compound  space group  case  functional  remark  result
non-crystalline Ga$_{2}$O$_{3}$  -  Ga atom (with a share of the trapped electrons; neighbours O at 1.84, 1.90 and 1.96 Å; nearest metal Ga at 2.46 Å; 4.71 Å from the defect) at an O vacancy holding one H (charge -1; as H on metal; the missing O was bonded to 3 Ga; nearest metals Ga at 1.7 Å, Ga at 1.8 Å, Ga at 2.5 Å, Ga at 3.0 Å and Ga at 3.7 Å)  r²SCAN ΔSCF  not checked against measurements; a learned potential made the glass; metals trap two of the electrons, and in HSE06 such forms are almost never as stable as charge +1; without the cell's charged background, about 0.2 eV higher per unit of positive charge  gallium 2p core-level binding energy minus its mean value in the film without defects -0.43 eV
gas-phase reaction Rh(Me-amd)(cod) → Rh(cod) + Me-amd  -  Me-amd: N,N'-dimethylacetamidinato, cod: 1,5-cyclooctadiene  r²SCAN-D4//PBE0-D3(BJ)  not checked against measurements  bond dissociation enthalpy (BDE) at 298 K 369.6 kJ/mol
rutile GeO2  P42/mnm  Ru on Ge's site, in its lowest form at each charge  HSE  not checked against measurements  relaxation volume for q = +1, E$_{F}$ at the VBM 4.2 Å^3; relaxation volume in charge state +1 with the Fermi level at the conduction band minimum 12.7 Å^3
Ru(0001) surface with a monolayer of hydrogen adsorbed at fcc hollow sites  -  surface Ru atom (bonded to 3 H and 9 Ru, and to Cl of the adsorbate; 0.1 Å above the adsorbate-free surface's top heavy atom) beside reacted Cl2 (split into 2 × Cl (on Ru)), at a coverage of 0.99/nm²  r²SCAN ΔSCF on r²SCAN+rVV10 geometries  other products may be lower  Ru 3d5/2 BE (vs. E$_{F}$, one-point calibration to experiment) 280.00 eV; Ru 3d5/2 core-level shift with respect to the substrate line 0.00 eV; ΔBE_initial(Ru 3d5/2) vs. substrate peak 0.07 eV; core-hole screening contribution to the Ru 3d5/2 BE shift relative to the substrate signal -0.07 eV
gas-phase dissociative electron attachment e⁻ + RhCp(C2H4)(CO) → RhCp(CO)⁻ + C2H4  -  -  r²SCAN-D4//ωB97X-D3(BJ)  not checked against measurements  E$_{th}$ (thermochemical, 0 K) 0.53 eV
InGaZnO4  P2/m  interstitial O, Ga and Zn ordered in rows, charge -1, spin 1/2, about Cs symmetry, nucleus: O with 1 Ga at 1.82 Å, 1 O at 2.08 Å, 2 Zn at 2.15 to 2.17 Å and 1 In at 2.31 Å, 2.08 Å from the atom with the most spin  HSE  this charge is never the stable one; the state is in doubt  a$_{iso}$(¹⁷O) -95.1 MHz; anisotropic part b of the ¹⁷O hyperfine interaction (A∥ = a$_{iso}$ + 2b) -75.4 MHz; ¹⁷O nuclear quadrupole coupling e²Qq/h -5.69 MHz; asymmetry parameter η 0.70; Voronoi spin population of the atom 0.443 electrons; N$_{s}$↑ − N$_{s}$↓ in the atom's PAW sphere 0.014 electrons
gaseous HfCl3(Me-amd)  -  name: trichloro(N,N'-dimethylacetamidinato)hafnium  PBE0-D3(BJ)//ωB97X-D3(BJ)  not checked against measurements  vertical ionization energy 8.51 eV; ionization energy (adiabatic) 8.13 eV; vertical EA 0.19 eV; EA_adiab 0.59 eV; vertical detachment energy (VDE) of the anion 1.72 eV
gas-phase dissociative electron attachment e⁻ + ScH(NHMe)2 → ScH(NHMe) + NHMe⁻  -  -  ωB97M-V//ωB97X-D3(BJ)  not checked against measurements  E$_{th}$ (thermochemical, 0 K) 3.68 eV
aqueous conversion of [Fe(C6H5N3)(H2O)5]³⁺ (octahedral, sextet, ligand bound by 1 ring N, protonated at ring N) to [Fe(C6H5N3)(H2O)6]³⁺ (capped trigonal prismatic, sextet, ligand bound by 1 ring N, protonated at ring N)  -  balanced by liquid water; ligand, in any protonation state: benzotriazole  r²SCAN-D4/SMD//B3LYP-D4 with no outer waters  not checked against measurements  standard-state Gibbs free energy change (25 °C) 32.8 kJ/mol
α-cristobalite SiO$_{2}$(101) with single silanols (one OH per surface Si) at 4.9 per nm²  -  reaction O-AlEt2* → O-AlHEt* + CH2=CH2 (β-hydride elimination; following O-H* + AlEt3 → O-AlEt2* + C2H6; the grafted Al is bonded to one O and one OH of the surface), cell cross-section 1.63 nm² parallel to the surface  r²SCAN+rVV10  -  product-state bond length of the newly formed Al–H bond 1.61 Å
an isolated pair of neutral Ni and Hg atoms  -  lowest electronic state found, the interaction energy over the bare nuclei's repulsion  scalar-relativistic r²SCAN  not checked against measurements  Coulomb screening function at an internuclear distance of 1.4 Å 0.00130; Coulomb screening function at an internuclear distance of 1.5 Å 0.000883; Coulomb screening function at an internuclear distance of 1.6 Å 0.000590; Coulomb screening function at an internuclear distance of 1.8 Å 0.000247; Coulomb screening function at an internuclear distance of 2 Å 7.43e-05; Coulomb screening function at an internuclear distance of 2.2 Å -5.61e-06
first intermediate in the aqueous cleavage of the Si-F bond of SiH3-F by water  -  3 further explicit waters, in pure water, associative path; at this point: adduct  ωB97M-V/SMD//B3LYP-D4  -  Si-F WBO (bond to leaving group) 0.53; q$_{IAO}$(central Si) 1.07 e; q$_{IAO}$(leaving F) -0.64 e; Wiberg bond index of the newly formed Si–O bond 0.19